Calculated properties

Crystal & Space group & Case & Functional & Remark & ε$_{zz}$ (z normal to the (110) plane) [%] \\
\hline
HgPbSe2 & P-4m2 & +3% biaxial strain in the (110) plane & DFT-HSE06 & - & -5.298 \\
As$_4$Be$_2$SiSn & I$\bar{4}$ & +0.8% biaxial strain parallel to (110) & DFT-HSE06 & - & -0.352 \\
Al$_2$Sc$_3$Zn & P4/mmm & -3% biaxial strain parallel to (110) & DFT-r2SCAN & - & 1.238 \\
Ir$_3$Mn & P4/mmm & +0.75% biaxial strain parallel to (110) & DFT-PBEsol & not the ground state & -0.350 \\
GeO$_8$Zr$_3$ & I$\bar{4}$2m & -1% biaxial strain parallel to (110) & DFT-r2SCAN & - & 0.808 \\
InAlP2 & P-4m2 & +1.5% biaxial strain in the (110) plane & DFT-r2SCAN & - & -1.566 \\
Cu$_2$GeO$_4$ & Fddd & +2% biaxial strain parallel to (110) & DFT-HSE06 & - & -1.494 \\
AlGa$_2$N$_4$Sc & P$\bar{4}$m2 & -1% biaxial strain parallel to (110) & DFT-r2SCAN & - & 1.165 \\
GeO$_8$SiZr$_2$ & I$\bar{4}$m2 & +1% biaxial strain parallel to (110) & DFT-r2SCAN & - & -1.203 \\
AlN & P4$_2$/mnm & +2% biaxial strain parallel to (110) & DFT-r2SCAN & - & -1.118 \\
AuPdTi & I4mm & -1.5% biaxial strain parallel to (110) & DFT-r2SCAN & - & 0.992 \\
Co$_4$MoTi$_5$ & P4/mmm & -0.75% biaxial strain parallel to (110) & DFT-r2SCAN & - & 0.772 \\